First-principles data

Formula & Symmetry & System & Method & Remark & Result \\
\hline
W2N & I4_1/amd & unsupported Ø 0.48 nm nanowire with [110] axial orientation, made, wire stoichiometry W6N3, 9 atoms in the 1D unit cell, temperature 300 K, axial current flow & PBEsol + non-self-consistent spin-orbit coupling on rescaled r²SCAN geometries & not checked against measurements; partly reconstructed from the ideal cut; functionals differ widely on its moments & ballistic quantum conductance at ΔE_F = -0.2 eV 1.68 G₀; ballistic quantum conductance at ΔE_F = -0.1 eV 1.06 G₀; ballistic quantum conductance at ΔE_F = +0.1 eV 1.13 G₀; ballistic quantum conductance at ΔE_F = +0.2 eV 0.424 G₀ \\
monoclinic HfO2 & P2_1/c & W(Hf)–Mg(Hf), charge -1, spin 1/2, about C1 symmetry, nucleus: W with 7 O at 1.86 to 2.22 Å, part of the defect and with the most spin & r²SCAN on HSE06 geometries & - & integrated spin magnetization in the atom's Voronoi volume 0.742 electrons \\
bare Co(0001) & - & surface Co atom (bonded to 9 Co, and to Cl of the adsorbate; 0.2 Å above the adsorbate-free surface's top heavy atom; one of 3 alike) beside intact adsorbed AlCl3, coverage 1.19 per nm² & PBEsol ΔSCF on r²SCAN+rVV10 geometries & its lab check passed, but had no case like this; its calibration, in a metal, may not carry over; at best metastable, as a reacted form is lower; about the mean of a spin-split line & Co 2p3/2 binding energy (referenced to the Fermi level, calibrated to one measured line) 778.14 eV \\
Ga-Zn-O in the amorphous phase (Ga:Zn at. ratio 5:1) & - & Ga atom (bonded to 4 O; 2.48 Å from the defect) at interstitial H (charge +1; as a hydroxyl; nearest metals Ga at 2.4 Å, Ga at 2.5 Å, Ga at 2.7 Å, Ga at 3.1 Å and Ga at 3.4 Å) & LAK on r²SCAN geometries & such values missed their lab check; a learned potential made the glass; includes a lasting rearrangement of the glass & quadrupole interaction constant C_Q of the ⁷¹Ga nucleus 12.6 MHz \\
amorphous InGaZnO4 & - & reaction In-O + HBr → In-Br + H-O of one molecule with one In-O bond, at one 2.19 Å bond picked for a low transition state, with the attacked In bonded to 6 O, and the leaving O to 1 Zn and 3 In at angles of 93°, 98° and 128° to the bond & PBE0-D3(BJ) on r²SCAN+rVV10 geometries & a learned potential made the glass & calculated gamma-point energy gap of the simulation cell before exposure to the molecule 3.34 eV \\
In-Zn-O in the amorphous phase (In:Zn at. ratio 1:2) & - & O atom (bonded to 2 In and 2 Zn; 3.46 Å from the defect) at an O vacancy holding one H (charge +1; as H on metal; the missing O was bonded to 2 In and 1 Zn; nearest metals Zn at 1.8 Å, In at 2.0 Å, In at 2.3 Å, In at 3.2 Å and Zn at 3.5 Å) & LAK on r²SCAN geometries & such values missed their lab check; a learned potential made the glass & oxygen-17 quadrupolar coupling C_Q 1.71 MHz \\
Ga-Zn-O in the amorphous phase (Ga:Zn at. ratio 2:1) & - & O atom (bonded to 1 Ga and 2 Zn; 3.79 Å from the defect) at an O vacancy holding two H (charge 0; as two H on metals; the missing O was bonded to 3 Ga; nearest metals Ga at 1.8 Å, Ga at 2.1 Å, Ga at 2.2 Å, Zn at 3.4 Å and Ga at 3.5 Å) & LAK on r²SCAN geometries & such values missed their lab check; a learned potential made the glass & oxygen-17 quadrupolar coupling C_Q 5.25 MHz \\
B4 ZnO & - & H(i)–Vac(Zn), total magnetic moment 1 μB for q = 0 and 0 μB for q = -1 & r²SCAN & depends on the cell's size; such values missed their lab check & reorganisation energy λ for q = 0, starting at the q = -1 equilibrium geometry 0.24 eV; Huang–Rhys factor S for relaxation in charge state 0 from the geometry of charge state -1 4.2; effective mode energy in charge state 0, one-dimensional 0/-1 configuration coordinate 25 meV; reorganisation energy λ for q = -1, starting at the q = 0 equilibrium geometry 0.25 eV; Huang–Rhys factor S for relaxation in charge state -1 from the geometry of charge state 0 4.4; effective mode energy in charge state -1, one-dimensional 0/-1 configuration coordinate 29 meV \\
vapor-phase abstraction reaction of SiCl(CH3)3 with chlorine atoms producing SiCl(CH2)(CH3)2 and HCl & - & - & PW6B95-D3(BJ)//ωB97X-D3(BJ) & - & reaction enthalpy ΔH_r (298 K) -5.2 kJ mol⁻¹ \\
C & Fd-3m & Vac(C)–Vac(C), charge -1, spin 1/2, about Cs symmetry, nucleus: C with 4 C at 1.53 to 1.55 Å, 3.88 Å from the atom with the most spin, mean of 2 alike & HSE06 & may be spin-contaminated & A(¹³C) principal value (smallest in magnitude) -25.0 MHz; principal ¹³C hyperfine coupling constant of intermediate magnitude -25.4 MHz; largest-magnitude principal value of the ¹³C hyperfine tensor -37.5 MHz; core-polarization contribution to the ¹³C isotropic hyperfine coupling constant 4.14 MHz \\
NiSi2 & Fm-3m & vacancy-mediated migration of Ir, replacing nickel, with a nickel-site vacancy as its partner & RPBE on r²SCAN geometries & not checked against measurements & impurity–vacancy binding energy (positive if attractive) 0.00 eV \\
orthorhombic antipolar Hf0.5Zr0.5O2 (space group No. 61, Pbca) containing uncompensated oxygen vacancies on 3.12% of the O sublattice & - & epitaxial constraint: polar phase (001), biaxial strain -2%, orientation of lowest energy for this phase, 1 SQS, Hf16Zr16O62 & r²SCAN+rVV10 & - & volume per cation 33.27 Å3; mean biaxial stress (tension positive) 1.1 GPa \\